{"compound": "Ti₅Al₂C₃ MAX phase", "system": "+2% equibiaxial strain in (11-20)", "method": "DFT-HSE06", "DOS within ~0.2 eV of E_F [states/eV per atom]": 0.238}